Computed values

With PBEsol, we obtain for the Ru surface vacancy on Os2Al3-structured Ru2Al3(112) with mixed Al–Ru termination (most stable termination, unreconstructed) (remark: the same calculation in r2SCAN missed its lab check on pure metals' adatoms; a lower path may exist; this ideal face wouldn't be stable in equilibrium; uses lower magnetic states in which it wasn't relaxed) a hopping barrier across [-110] of 3.88 eV.

Calculations on Ni migration by the interstitial mechanism in TiTaN2 in I41/amd (an ordered alloy) with HSE06 on r2SCAN geometries (remark: not checked against measurements; a hybrid on so coarse a k-mesh is unreliable in a metal) yield a migration barrier Em (∥ [100]) of 0.95 eV.

Calculations on V migration by the interstitial mechanism in diamond-cubic Ge in Fd-3m (path: the lowest for long-range travel, charge +1) with DD-r2SCAN yield an activation energy for migration of 0.67 eV.

Calculations on Si diffusion by exchange with a vacancy in cubic hafnium nitride HfN in Fm-3m (Hf-site substitutional–vacancy pair, vacancy also on the Hf site) with HSE06 on r2SCAN geometries (remark: not checked against measurements; a hybrid on so coarse a k-mesh is unreliable in a metal; activation energies built on it missed their lab check) yield a 3D migration barrier of 4.13 eV.

With PBEsol, we obtain for diffusion of interstitial Au in monoclinic indium gallium zinc oxide InGaZnO4 in P2/m (with its cations ordered, path: the lowest for long-range travel along one line, charge +1) (remark: depends on the cell's size; not checked against measurements) an activation energy for migration of 0.84 eV.

With PBEsol, we obtain for a surface Si vacancy on Si/Zr-terminated Zr2Si(211) (CuAl2 structure) (most stable termination, unreconstructed) (remark: the same calculation in r2SCAN missed its lab check on pure metals' adatoms; this ideal face wouldn't be stable in equilibrium) a migration energy Em for motion along [-111] of 2.34 eV and an effective diffusion barrier along [-111], formation energy plus migration barrier, stoichiometric crystal at 300 °C of 3.03 eV.

With optB86b-vdW on r2SCAN geometries, we obtain for Ru diffusion by exchange with a vacancy in cubic zirconium nitride ZrN in Fm-3m (N-site substitutional–vacancy pair, vacancy also on the N site) (remark: not checked against measurements; activation energies built on it missed their lab check) a 3D migration barrier of 3.11 eV and a highest transition-state energy among the impurity hops, referenced to the ground-state impurity–vacancy complex of 1.81 eV.

Calculations on the V_Au defect in cubic intermetallic AuAl2 in Fm-3m with r²SCAN (remark: this method missed its lab check on diffusion in compounds) yield an activation energy for migration of 1.89 eV and a Q (formation plus migration), stoichiometric crystal at 300 °C of 4.11 eV.